First-principles data

## ordered Cs0.5K0.5LiTe (space group P-3m1)
PET-OMAD-S+D3(BJ) (machine-learned potential) results
formation energy per atom: -1.05 eV atom⁻¹

## V2FeNi9 (space group Immm)
N12 results
formation energy per atom: -0.15 eV atom⁻¹

## ordered FrBa0.5Sr0.5F3 (space group Fm-3m)
PBEsol+SOC results
remark: doubtful: it includes the strain energy of another functional's geometry
formation energy per atom: -3.35 eV atom⁻¹

## ordered AuTe0.5Se0.25S0.25 (space group Cm)
PET-MAD-S 1.6 (machine-learned potential) results
formation energy per atom: 0.06 eV atom⁻¹